Formula  Symmetry  Case  Method  Remark  Result
A-lanthanum(III) oxide  -  La-site Y paired with an O-site vacancy (Y_La–V_O), charge +1, spin 1/2, on the O site with 6 La at a mean 2.73 Å, about Cs symmetry, nucleus: La with 6 O at 2.30 to 2.72 Å, with the most spin, mean of 2 alike  DD-PBE0 on HSE06 geometries  -  net spin on the atom (in its Voronoi cell) 0.126 electrons
HZO  Pc  O-site F paired with Hf-site Ti (F_O–Ti_Hf), polar orthorhombic phase, Hf and Zr in alternate (001) planes, charge -1, spin 1, on the O site with 2 Hf and 1 Zr at a mean 2.11 Å, about C1 symmetry, nucleus: Ti with 6 O at 2.16 to 2.40 Å and 1 F at 2.19 Å, part of the defect and with the most spin  DD-PBE0 on HSE06 geometries  -  net spin on the atom (in its Voronoi cell) 1.625 electrons
α-cristobalite SiO2(101) with 4.9 single silanols per nm²  -  reaction O-La(iPrCp)2* + H2O + H2O → O-La(iPrCp)(OH)* + iPrCpH + H2O (co-reactant's ligand exchange; following O-H* + La(iPrCp)3 → O-La(iPrCp)2* + iPrCpH; the grafted La is bonded to two O and two OH of the surface), 1.63 nm² cell  r2SCAN+rVV10  -  La-C distance at the transition state (a bond that the reaction breaks, longest of 5) 4.34 Å; lower bound on the transition state's imaginary frequency 917 cm-1
gas-phase ligand exchange RuCp2 + Al(CH3)3 → Ru(CH3)Cp + Al(CH3)2Cp  -  -  ωB97X-D3(BJ)  -  reaction entropy at 298 K and 1 bar 47.7 J/(mol K)
adsorbed Al(C2H5)Cl2 splitting into adsorbed AlCl2 and C2H5 on the η2-CuAl(001) slab (Al/Cu-terminated, axes b < c < a)  -  -  RPBE//rev-vdW-DF2  -  activation barrier from the adsorbed reactant 0.73 eV; energy of the transition state relative to the gas-phase reactant -0.50 eV
amorphous oxide of Ga and Zn in the atomic ratio 5:1  -  Ga atom (bonded to 5 O; to 4 O without the defect; 3.47 Å from the defect) at an O vacancy (charge +2; the missing O was bonded to 3 Ga and 1 Zn; nearest metals Ga at 1.9 Å, Ga at 2.3 Å, Zn at 2.5 Å, Ga at 2.8 Å and Ga at 3.0 Å)  r²SCAN  not checked against measurements; a learned potential made the glass; includes a lasting rearrangement of the glass; without the cell's charged background, about 0.2 eV higher per unit of positive charge; with the core hole its sign may differ  initial-state Ga 1s binding-energy shift (relative to its element's mean in the defect-free film) -0.26 eV; initial-state Ga 1s binding-energy shift (relative to the same atom without the defect) -0.27 eV
monoclinic hafnium dioxide  P2_1/c  P interstitial defect (P_i), charge state +3, free-carrier scattering neglected, defect concentration 1 × 10²⁰ cm⁻³, directionally averaged  PBEsol (partly with r2SCAN force constants) + T-matrix and Boltzmann transport  the same calculation in r2SCAN missed its lab check on dopants that give free carriers; the defect's scattering is probably a little low; the host's anharmonic force constants fit less well than usual  reduction of the lattice thermal conductivity at 300 K 26 %; added thermal resistivity at 300 K 26 m K/kW
post-reaction complex for the gas-phase ligand metathesis TaHI4 + AlH3 → TaH2I3 + AlH2I  -  2S+1 = 1  PBE0-D3(BJ)//ωB97X-D3(BJ)  not checked against measurements  enthalpy at 298 K relative to the separated reactants -142.8 kJ/mol
rutile GeO2  P42/mnm  Al on Ge's site next to N on O's site, charge +1, spin 1/2, about C1 symmetry, nucleus: Al with 5 O at 1.76 to 1.97 Å and 1 N at 1.89 Å, part of the defect, 1.89 Å from the atom with the most spin  r2SCAN on HSE06 geometries  this charge is never the stable one  quadrupole coupling eQVzz/h of ²⁷Al 6.21 MHz; net spin on the atom (in its Voronoi cell) -0.001 electrons
cubic Al3InAs4  P-43m  As-site Cl (Cl_As), ordered alloy  HSE  -  transition level above valence band (+2/0) 1.24 eV; transition level below conduction band (+2/0) 0.92 eV
amorphous InGaZnO4 of low density (5.53 g/cm³)  -  In atom (neighbours O at 2.08, 2.09, 2.11, 2.12 and 2.30 Å; nearest metal Zn at 3.08 Å; 4.62 Å from the defect) at an O vacancy holding one H (charge 0; as H on metal; the missing O was bonded to 1 In, 1 Ga and 1 Zn; nearest metals Ga at 1.7 Å, Zn at 2.2 Å, In at 2.3 Å, Ga at 2.8 Å and Ga at 3.3 Å)  LAK on r2SCAN geometries  not checked against measurements; a learned potential made the glass; it may ionize in a larger cell; the isotropic part lacks core polarization; this form is never the stable one in HSE06  isotropic ¹¹⁵In hyperfine coupling 144 MHz; principal ¹¹⁵In hyperfine value (smallest in size) 143 MHz; principal ¹¹⁵In hyperfine value (middle in size) 143 MHz; principal ¹¹⁵In hyperfine value (largest in size) 145 MHz
gas-phase dissociative ionization e⁻ + La(iPrCp) → La + iPrCp⁺ (rearranged) + 2 e⁻  -  -  CCSD(T)//ωB97X-D3(BJ)  not checked against measurements; a ground state's spin is unsure; spin-contaminated; an atom's spin-orbit lowering may be too small  thermochemical threshold energy at 0 K 11.19 eV
O vacancy close to the SiO2/Al0.25Ga0.75N interface for the two polar orientations of Al0.25Ga0.75N  -  1.0 Å into the amorphous SiO2 from interface 1, the metal face, (0001), of Al0.25Ga0.75N against SiO2, total charge +2, reaction: H in the O vacancy + H on a nearby anion → the vacancy + H2  HSE06 + transition-state theory with a kT/h prefactor  one path at one site in one model; the H2 is bound to the site; not checked against measurements  log10 of the zero-point-corrected forward rate per second (at 125 °C) 2.6; log10 of the zero-point-corrected forward rate per second (at 400 °C) 7.1
the gas-phase ligand exchange Ga(C2H5)3 + GeH4 → GaH(C2H5)2 + GeH3CH2CH3  -  -  r2SCAN-D4//ωB97X-D3(BJ)  not checked against measurements  activation enthalpy at 298 K (from separated reactants, singlet path) 110.2 kJ/mol
reaction Si2Cl6* → SiCl2SiCl3* + Cl* on Si-terminated IrSi(011) (axes b < a < c) precovered with 3.8 PF3 per nm²  -  lateral cell area: 1.57 nm²  harmonic transition-state theory on optB88-vdW//rev-vdW-DF2  the same calculation in rev-vdW-DF2 missed its lab check on clean surfaces' barriers; the saddle has no imaginary mode on a rigid slab; the saddle is mainly another motion than the bond's breaking; may be too fast, as any rise to the separated fragments isn't counted  log10 of the forward rate constant in s⁻¹ (200 °C) -2.1; log10 of the forward rate constant in s⁻¹ (300 °C) 0.4; log10 of the forward rate constant in s⁻¹ (400 °C) 2.1; log10 of the reaction probability per collision from the gas (300 °C, if the layer doesn't block it) -10.4
amorphous oxide of In and Ga in the atomic ratio 1:5  -  H atom (neighbours Ga at 1.52 Å (which has 3 O); nearest O at 2.44 and 2.44 Å) at interstitial H (charge -1; as H on metal; nearest metals Ga at 1.5 Å, Ga at 2.6 Å, Ga at 2.7 Å, In at 2.8 Å and Ga at 3.1 Å)  LAK on r2SCAN geometries  such values missed their lab check, which had only other elements; a learned potential made the glass; usually not the lowest form at this charge; includes a lasting rearrangement of the glass  quadrupole coupling C_Q of ²H 0.093 MHz; field-gradient asymmetry η 0.09